Calculated properties

crystal & symmetry & method & result \\
\hline
Ag-Zn-Ga-Sn compound Ag7Zn2GaSn2 & Cmmm & r2SCAN meta-GGA & zinc electric field gradient (V_zz) 1.62 ×10²¹ V/m²; Zn-site field-gradient asymmetry parameter 0.84; absolute value of the nuclear quadrupole coupling constant of zinc 4.79 MHz; highest Zn NQR frequency 1.30 MHz; gallium electric field gradient (V_zz) -1.26 ×10²¹ V/m²; Ga-site field-gradient asymmetry parameter 0.16 \\
AcP3N6 & Ibam & r2SCAN meta-GGA & actinium electric field gradient (V_zz) -31.3 ×10²¹ V/m²; Ac-site field-gradient asymmetry parameter 0.86 \\
gold indium antimonide AuInSb2 & P2/m & r²SCAN+rVV10 & indium electric field gradient (V_zz) 2.78 ×10²¹ V/m²; In-site field-gradient asymmetry parameter 0.08; absolute value of the nuclear quadrupole coupling constant of indium 51.8 MHz; highest In NQR frequency 8.63 MHz; antimony electric field gradient (V_zz) 7.64 ×10²¹ V/m²; Sb-site field-gradient asymmetry parameter 0.90 \\
Ti-Fe-Pd-Al compound Ti3FePd2Al3 & P-62m & r2SCAN meta-GGA & palladium electric field gradient (V_zz) 1.06 ×10²¹ V/m²; Pd-site field-gradient asymmetry parameter 0.00; absolute value of the nuclear quadrupole coupling constant of palladium 16.9 MHz; highest Pd NQR frequency 5.08 MHz; aluminum electric field gradient (V_zz) 0.68 ×10²¹ V/m²; Al-site field-gradient asymmetry parameter 0.05 \\
Sc-Ni-Zn compound Sc3Ni2Zn3 & P-62m & r2SCAN meta-GGA & scandium electric field gradient (V_zz) 3.08 ×10²¹ V/m²; Sc-site field-gradient asymmetry parameter 0.06; absolute value of the nuclear quadrupole coupling constant of scandium 16.4 MHz; highest Sc NQR frequency 3.51 MHz; nickel electric field gradient (V_zz) 6.73 ×10²¹ V/m²; Ni-site field-gradient asymmetry parameter 0.00 \\
CrSb3P6O24 & R3 & r²SCAN+U & chromium electric field gradient (V_zz) -0.015 ×10²¹ V/m²; Cr-site field-gradient asymmetry parameter 0.00; absolute value of the nuclear quadrupole coupling constant of chromium 0.055 MHz; highest Cr NQR frequency 0.028 MHz \\
LiH2PO3 & Pna21 & r2SCAN meta-GGA & lithium electric field gradient (V_zz) 0.093 ×10²¹ V/m²; Li-site field-gradient asymmetry parameter 0.21; absolute value of the nuclear quadrupole coupling constant of lithium 0.090 MHz; highest Li NQR frequency 0.045 MHz; phosphorus electric field gradient (V_zz) 4.61 ×10²¹ V/m²; P-site field-gradient asymmetry parameter 0.28 \\
vanadium selenide VSe2 & C2/m & r²SCAN+rVV10 & vanadium electric field gradient (V_zz) -2.83 ×10²¹ V/m²; V-site field-gradient asymmetry parameter 0.22; absolute value of the nuclear quadrupole coupling constant of vanadium 3.56 MHz; highest V NQR frequency 0.759 MHz; selenium electric field gradient (V_zz) -10.3 ×10²¹ V/m²; Se-site field-gradient asymmetry parameter 0.13 \\
La-Ir-Pd compound La6Ir3Pd & P2_1/m & r2SCAN meta-GGA & palladium electric field gradient (V_zz) -4.79 ×10²¹ V/m²; Pd-site field-gradient asymmetry parameter 0.17; absolute value of the nuclear quadrupole coupling constant of palladium 76.4 MHz; highest Pd NQR frequency 22.8 MHz \\
Hf2Rh3Al9 & C2/c & r2SCAN meta-GGA & hafnium electric field gradient (V_zz) -6.17 ×10²¹ V/m²; Hf-site field-gradient asymmetry parameter 0.31; absolute value of the nuclear quadrupole coupling constant of hafnium 503 MHz; highest Hf NQR frequency 107 MHz \\
Rb2Mg3Cl8 & C2/m & r²SCAN+rVV10 & rubidium electric field gradient (V_zz) -5.64 ×10²¹ V/m²; Rb-site field-gradient asymmetry parameter 0.26; absolute value of the nuclear quadrupole coupling constant of rubidium 18.2 MHz; highest Rb NQR frequency 9.20 MHz \\
barium zirconium tungsten oxide Ba2ZrWO6 & I4/mmm & r²SCAN+U & barium electric field gradient (V_zz) 2.15 ×10²¹ V/m²; Ba-site field-gradient asymmetry parameter 0.00; absolute value of the nuclear quadrupole coupling constant of barium 12.3 MHz; highest Ba NQR frequency 6.13 MHz; zirconium electric field gradient (V_zz) -2.77 ×10²¹ V/m²; Zr-site field-gradient asymmetry parameter 0.00 \\
potassium tin chloride K3SnCl6 & R-3 & r²SCAN+rVV10 & potassium electric field gradient (V_zz) 1.47 ×10²¹ V/m²; K-site field-gradient asymmetry parameter 0.88; absolute value of the nuclear quadrupole coupling constant of potassium 2.15 MHz; highest K NQR frequency 1.20 MHz \\
niobium vanadium antimonide Nb2VSb & Ama2 & r2SCAN meta-GGA & vanadium electric field gradient (V_zz) -1.92 ×10²¹ V/m²; V-site field-gradient asymmetry parameter 0.40; absolute value of the nuclear quadrupole coupling constant of vanadium 2.41 MHz; highest V NQR frequency 0.508 MHz; antimony electric field gradient (V_zz) -3.00 ×10²¹ V/m²; Sb-site field-gradient asymmetry parameter 0.22 \\
thallium silver uranium selenide Tl2Ag2USe4 & C2/m & r²SCAN+rVV10 & thallium electric field gradient (V_zz) 3.33 ×10²¹ V/m²; Tl-site field-gradient asymmetry parameter 0.98; silver electric field gradient (V_zz) -1.45 ×10²¹ V/m²; Ag-site field-gradient asymmetry parameter 0.40 \\
Sr-Ca-Au compound Sr3Ca2Au2 & C2/m & r2SCAN meta-GGA & calcium electric field gradient (V_zz) 1.28 ×10²¹ V/m²; Ca-site field-gradient asymmetry parameter 0.49; absolute value of the nuclear quadrupole coupling constant of calcium 1.26 MHz; highest Ca NQR frequency 0.263 MHz \\
Er-Zn-In compound ErZnIn & P6_3/mmc & r2SCAN meta-GGA & zinc electric field gradient (V_zz) 5.18 ×10²¹ V/m²; Zn-site field-gradient asymmetry parameter 0.00; absolute value of the nuclear quadrupole coupling constant of zinc 15.3 MHz; highest Zn NQR frequency 4.58 MHz; indium electric field gradient (V_zz) 8.32 ×10²¹ V/m²; In-site field-gradient asymmetry parameter 0.00 \\
Cs3CoN6O12 & Fm-3 & r²SCAN+U & cobalt electric field gradient (V_zz) 0.00 ×10²¹ V/m²; nitrogen electric field gradient (V_zz) -7.98 ×10²¹ V/m²; N-site field-gradient asymmetry parameter 0.29; absolute value of the nuclear quadrupole coupling constant of nitrogen 3.94 MHz; highest N NQR frequency 3.25 MHz; oxygen electric field gradient (V_zz) -20.7 ×10²¹ V/m² \\
calcium iridium palladium antimonide Ca2IrPd3Sb4 & P-4m2 & r2SCAN meta-GGA & calcium electric field gradient (V_zz) -0.44 ×10²¹ V/m²; Ca-site field-gradient asymmetry parameter 0.24; absolute value of the nuclear quadrupole coupling constant of calcium 0.433 MHz; highest Ca NQR frequency 0.092 MHz \\
rhodium zirconium antimonide Rh2ZrSb & P6_3/mmc & r2SCAN meta-GGA & rhodium electric field gradient (V_zz) -8.97 ×10²¹ V/m²; Rh-site field-gradient asymmetry parameter 0.00; zirconium electric field gradient (V_zz) -4.86 ×10²¹ V/m²; Zr-site field-gradient asymmetry parameter 0.00; absolute value of the nuclear quadrupole coupling constant of zirconium 20.7 MHz; highest Zr NQR frequency 6.21 MHz \\
Bi3Ba8SbBr4 & R-3m & r²SCAN+rVV10 & bismuth electric field gradient (V_zz) 14.0 ×10²¹ V/m²; Bi-site field-gradient asymmetry parameter 0.04; absolute value of the nuclear quadrupole coupling constant of bismuth 143 MHz; highest Bi NQR frequency 23.9 MHz; antimony electric field gradient (V_zz) 6.24 ×10²¹ V/m²; Sb-site field-gradient asymmetry parameter 0.00 \\
Y-Ni-Cu compound YNi9Cu2 & P4/mbm & r2SCAN meta-GGA & yttrium electric field gradient (V_zz) -3.37 ×10²¹ V/m²; Y-site field-gradient asymmetry parameter 0.00; copper electric field gradient (V_zz) 0.97 ×10²¹ V/m²; Cu-site field-gradient asymmetry parameter 0.85; absolute value of the nuclear quadrupole coupling constant of copper 5.15 MHz; highest Cu NQR frequency 2.87 MHz \\
Sc6P5Cl & C2/m & r2SCAN meta-GGA & chlorine electric field gradient (V_zz) -0.35 ×10²¹ V/m²; Cl-site field-gradient asymmetry parameter 0.60; absolute value of the nuclear quadrupole coupling constant of chlorine 0.692 MHz; highest Cl NQR frequency 0.366 MHz \\
C8H20N6O4S2 & P-1 & r²SCAN+rVV10 & sulfur electric field gradient (V_zz) 21.4 ×10²¹ V/m²; S-site field-gradient asymmetry parameter 0.02; absolute value of the nuclear quadrupole coupling constant of sulfur 35.9 MHz; highest S NQR frequency 17.9 MHz \\
NbWMo3 & C2/m & r2SCAN meta-GGA & niobium electric field gradient (V_zz) -1.61 ×10²¹ V/m²; Nb-site field-gradient asymmetry parameter 0.82; absolute value of the nuclear quadrupole coupling constant of niobium 12.4 MHz; highest Nb NQR frequency 1.96 MHz; tungsten electric field gradient (V_zz) -1.99 ×10²¹ V/m²; W-site field-gradient asymmetry parameter 0.29 \\
rubidium lead scandium fluoride RbPbScF6 & Imma & r2SCAN meta-GGA & rubidium electric field gradient (V_zz) 2.28 ×10²¹ V/m²; Rb-site field-gradient asymmetry parameter 0.60; absolute value of the nuclear quadrupole coupling constant of rubidium 7.37 MHz; highest Rb NQR frequency 3.90 MHz; lead electric field gradient (V_zz) -23.5 ×10²¹ V/m²; Pb-site field-gradient asymmetry parameter 0.84 \\
YGdCBr2 & P3m1 & r²SCAN+rVV10 & gadolinium electric field gradient (V_zz) 0.76 ×10²¹ V/m²; Gd-site field-gradient asymmetry parameter 0.00; absolute value of the nuclear quadrupole coupling constant of gadolinium 23.3 MHz; highest Gd NQR frequency 11.7 MHz; yttrium electric field gradient (V_zz) 0.61 ×10²¹ V/m²; Y-site field-gradient asymmetry parameter 0.00 \\
sodium lithium thallium bromide Na2LiTlBr4 & Cmcm & r²SCAN+rVV10 & sodium electric field gradient (V_zz) 0.23 ×10²¹ V/m²; Na-site field-gradient asymmetry parameter 0.22; absolute value of the nuclear quadrupole coupling constant of sodium 0.589 MHz; highest Na NQR frequency 0.297 MHz; lithium electric field gradient (V_zz) 0.007 ×10²¹ V/m²; Li-site field-gradient asymmetry parameter 0.37 \\
hafnium iridium germanide Hf4Ir7Ge6 & Im-3m & r2SCAN meta-GGA & hafnium electric field gradient (V_zz) 46.2 ×10²¹ V/m²; Hf-site field-gradient asymmetry parameter 0.00; absolute value of the nuclear quadrupole coupling constant of hafnium 3766 MHz; highest Hf NQR frequency 807 MHz; germanium electric field gradient (V_zz) 1.06 ×10²¹ V/m²; Ge-site field-gradient asymmetry parameter 0.00 \\
MnPt3Zn2 & P4/mmm & r2SCAN meta-GGA & manganese electric field gradient (V_zz) -2.28 ×10²¹ V/m²; Mn-site field-gradient asymmetry parameter 0.00; absolute value of the nuclear quadrupole coupling constant of manganese 18.2 MHz; highest Mn NQR frequency 5.46 MHz; zinc electric field gradient (V_zz) -2.15 ×10²¹ V/m²; Zn-site field-gradient asymmetry parameter 0.00 \\
Ba-Y-In-Bi compound Ba2YIn2Bi4 & C2/m & r²SCAN+rVV10 & barium electric field gradient (V_zz) 3.24 ×10²¹ V/m²; Ba-site field-gradient asymmetry parameter 0.74; absolute value of the nuclear quadrupole coupling constant of barium 18.5 MHz; highest Ba NQR frequency 10.1 MHz; yttrium electric field gradient (V_zz) 4.27 ×10²¹ V/m²; Y-site field-gradient asymmetry parameter 0.06 \\
Mg14ZnAl & Amm2 & r2SCAN meta-GGA & zinc electric field gradient (V_zz) 0.73 ×10²¹ V/m²; Zn-site field-gradient asymmetry parameter 0.68; absolute value of the nuclear quadrupole coupling constant of zinc 2.16 MHz; highest Zn NQR frequency 0.602 MHz; aluminum electric field gradient (V_zz) 0.98 ×10²¹ V/m²; Al-site field-gradient asymmetry parameter 0.22 \\